DFT results

At the r2SCAN+rVV10 level, Ti3Se2 (No. 139) shows a 3d-projected electron count per Ti site in the occupied bands of 2.9, an occupied Ti 3d band center relative to the Fermi level of -1.62 eV, a 4p-projected electron count per Se site in the occupied bands of 4.6 and an occupied Se 4p band center relative to the Fermi level of -4.28 eV.
According to DFT-r2SCAN, Ti3MoIr2 (No. 123) has a 3d-projected electron count per Ti site in the occupied bands of 2.8, an occupied Ti 3d band center relative to the Fermi level of -2.55 eV, a 4d-projected electron count per Mo site in the occupied bands of 5.5, an occupied Mo 4d band center relative to the Fermi level of -1.94 eV, a 5d-projected electron count per Ir site in the occupied bands of 8.0 and an occupied Ir 5d band center relative to the Fermi level of -3.83 eV.